Computed values

Crystal  Symmetry  System  Theory  Remark  Result
β-trisilicon tetranitride  -  substitutional carbon on the silicon site complexed with substitutional boron on the silicon site, net spin moment: 0 μB for charge -1, 1 μB for charge -2  DD-r2SCAN  the pair isn't bound at some charges; from an extrapolated curve; such barriers missed their lab check, and real ones can be far lower  classical barrier to electron trapping by the defect in charge state -1, from configuration-coordinate curves 0.05 eV
gaseous Zr(NH2)2Cl2  -  -  ωB97X-D3(BJ)  -  electric dipole magnitude 3.44 D
reaction SiH4* + Br* → SiH3* + HBr* on Si-terminated Mo5Si3(110)  -  -  optB88-vdW//rev-vdW-DF2  the same calculation in rev-vdW-DF2 missed its lab check  transition-state energy relative to the separately adsorbed reactants 1.84 eV
gaseous PH(SiH3)  -  name: hydrido(silyl)phosphorus  binary-encounter-Bethe (BEB) theory on G0W0 levels//ωB97X-D3(BJ)  not checked against measurements  energy of the electron-impact ionisation cross-section maximum 57 eV
cubic yttrium sesquioxide  Ia-3, cubic  substitutional titanium on the yttrium site, Y site, CN = 6 (O), d_avg = 2.28 Å, M = 0 μB (q = +1), 1 μB (q = 0)  r2SCAN  -  total mass-weighted distortion ΔQ (+1/0) 1.55 amu^½ Å; peak atomic displacement for the +1/0 charge-state pair 0.13 angstrom
amorphous In-Ga-Zn oxide (In:Ga:Zn = 5:1:3)  -  Zn atom (bonded to 5 O; 3.33 Å from the defect) at an O vacancy holding one H (charge +1; as H on metal; the missing O was bonded to 2 In and 2 Zn; nearest metals Zn at 1.8 Å, In at 2.2 Å, In at 2.2 Å, Zn at 2.9 Å and Zn at 3.5 Å)  LAK on r2SCAN geometries  such values missed their lab check; a learned potential made the glass; the sign means little, as η is near 1  zinc-67 quadrupolar coupling C_Q 11.1 MHz
beta-gallium sesquioxide  -  substitutional titanium on the gallium site complexed with substitutional beryllium on the gallium site, charge +1, spin 1/2, on the Ga site with 4 O at a mean 1.84 Å and the Ga site with 6 O at a mean 2.00 Å, about Cs symmetry, nucleus: O with 1 Be at 1.59 Å and 2 Ga at 1.83 to 1.94 Å, 2.68 Å from the atom with the most spin, mean of 2 alike  HSE06  -  isotropic ¹⁷O HFCC -3.16 MHz; uniaxial hyperfine constant b of the oxygen-17 nucleus (A∥ = a + 2b) -4.43 MHz; ¹⁷O quadrupolar coupling constant CQ 5.53 MHz; η 0.43; local spin population from Voronoi analysis 0.023 electrons; local s-channel spin population (PAW-sphere projection) 0.001 electrons
amorphous Al2O3 with 7.2 F per nm²  -  surface Al atom (bonded to F and 3 O; 1.6 Å below the adsorbate-free surface's top heavy atom) beside intact adsorbed H2O2, coverage 0.90 per nm²  HSE06 ΔSCF on r2SCAN+rVV10 geometries  its lab check passed, but had no case like this; one small patch, and a learned potential made the glass; the surface is metastable, as it has a lower form; its calibration, in a metal, may not carry over; a bond of the surface opens  Al 2p3/2 core ionization energy (relative to the vacuum level of the surface with no adsorbate, calibrated using one experimental peak) 81.09 eV
α-cristobalite SiO2(101) surface with 4.9 single silanol groups/nm²  -  reaction Zn-O-H* + SiH(NMe2)3 → Zn-O-SiH(NMe2)2* + HNMe2 (next cycle's ligand exchange; following O-H* + ZnMe2 → O-ZnMe* + CH4 and then O-ZnMe* + H2O → O-Zn(OH)* + CH4; the grafted Zn is bonded to one O and one OH of the surface), 1.63 nm² supercell  HSE06-D3(BJ)//r2SCAN+rVV10 with a ωB97M-V cluster correction  r2SCAN+rVV10 missed its lab check on barriers; a higher saddle may lie on the way; the barrier may be largely the molecule's release from another site; the by-product is still bonded; the reference surface relaxed to a lower form  activation barrier for the reverse reaction, starting from the adsorbed products 0.03 eV
gaseous InMe(NMe3)  -  name: methyl(trimethylamine)indium  G0W0@ωB97X-D3(BJ)//ωB97X-D3(BJ)  not checked against measurements  IE of occupied level 2, numbered from the top with degenerate levels merged 9.3 eV; IE of occupied level 3, numbered from the top with degenerate levels merged 11.4 eV; IE of occupied level 4, numbered from the top with degenerate levels merged 12.7 eV; IE of occupied level 5, numbered from the top with degenerate levels merged 13.5 eV; IE of occupied level 6, numbered from the top with degenerate levels merged 13.8 eV; IE of occupied level 7, numbered from the top with degenerate levels merged 14.6 eV
fluorinated wurtzite ZnO(10-10), with 11.9 F per nm²  -  ligand transfer F* + SiCl3(CH3) → Cl* + SiFCl2(CH3), which hands Cl to a top Zn atom (originally bonded to 4 F and 1 O), 1.34 nm² cell  HSE06-D3(BJ)//r2SCAN+rVV10  not checked against measurements; the surface is metastable, as it has a lower form  ΔE of the deepest bound state found vs. the separated reactants -1.70 eV; ΔE_reaction, most strongly bound state found to noninteracting products 0.64 eV
amorphous Ga-Zn mixed oxide with a molar Ga-to-Zn ratio of 1:1  -  Zn atom (bonded to 4 O; 3.83 Å from the defect) at an O vacancy (charge 0; the missing O was bonded to 1 Ga and 3 Zn; nearest metals Zn at 1.4 Å, Zn at 1.8 Å, Zn at 2.1 Å, Ga at 2.2 Å and Ga at 3.5 Å)  r2SCAN  such values missed their lab check; a learned potential made the glass  zinc-67 quadrupolar coupling C_Q -24.1 MHz; quadrupole asymmetry parameter η 0.88
Ge,Ce-codoped polar orthorhombic Hf0.5Zr0.5O2 (Pca2₁) with 3.12% Ge and 3.12% Ce on the cation sites  -  zero pressure, single Hf15Zr15GeCeO64 SQS realization, uniform (no nucleation or domain walls) switching through the tetragonal phase  r2SCAN  the same calculation in r2SCAN+rVV10 missed its lab check; real films switch at far lower fields  ideal coercive field from the steepest point of the switching energy profile, forward 10.6 MV/cm; backward intrinsic coercive field (maximum-slope estimate from the switching path) 9.2 MV/cm
CHCCHCHCCH2C_ads on iridium (100)  -  -  optB88-vdW//rev-vdW-DF2  the same calculation in rev-vdW-DF2 missed its lab check  formation energy relative to CH4(g) and H2(g) 5.26 eV
a-In-Sn-Zn-O (In:Sn:Zn = 4:1:1) containing an H_i defect  -  150-atom model no. 2, EF = E_CBM, chemical potential from ½H2  HISS  a learned potential made the glass; not checked against measurements  min. E_f over sites (charge state +1) -1.27 eV; formation energy of the charge -1 defect at its most stable site, with only hydrides counted in the -1 state 0.59 eV
hydrogen interstitial (H_i) in amorphous In-Nb oxide with In:Nb = 5:1  -  EF at the CBM, referenced to ½H2  HSE06 (relaxed in HSE06)  a learned potential made the glass; not checked against measurements; single trapped electrons weren't searched, and may be lower in hybrids; some of its traps are shallow in r2SCAN, and may ionise in a larger cell  site-to-site variation (standard deviation) of ΔHf for the defect with charge -1 0.39 eV